compound  case  theory  remark  length of the new Cl-Al bond in the product [Å]
sixfold-coordinated site on the α-AlF₃ (011̄2) surface  ligand transfer F* + CCl4 → Cl* + CFCl3, which hands Cl to a top Al atom (originally bonded to 6 F), 1.92 nm² cell  r2SCAN+rVV10  -  2.14
amorphous AlOF  ligand transfer F* + AlCl(CH3)2 → Cl* + AlF(CH3)2, which hands Cl to a top Al atom (originally bonded to 4 F and 2 O), 1.39 nm² cell  r2SCAN+rVV10  one site of one small amorphous model; the starting site has a lower form  2.17
fluorinated α-Al₂O₃ (0001) surface with an F coverage of 10.2 nm⁻²  ligand transfer F* + SiCl4 → Cl* + SiFCl3, which hands Cl to a top Al atom (originally bonded to 2 O and 2 F), 1.37 nm² cell  r2SCAN+rVV10  the starting site has a lower form  2.06